Computed values

DFT-PBEsol run on CO2, (0001) film, about 8 Å thick finished: ionization energy = 9.22 eV
PBE+D3(BJ) run on 2H-stannic sulfide, freestanding sheet, 2L finished: ionization energy = 6.74 eV [expt.: SnS2 (P-3m1): ionisation energy 6.44 eV (single crystal, 300 K, slight surface contamination, possible band bending, XPS)]
rSCAN run on orthorhombic S1 Se2 Zn3 (space group Cmc2₁, No. 36), (100) facet, slab thickness = 5.9 Å finished: ionization energy = 6.40 eV
RPBE run on β-Ga2O3 (space group C2/m), (100) surface, 17.9 Å film finished: ionization energy = 6.87 eV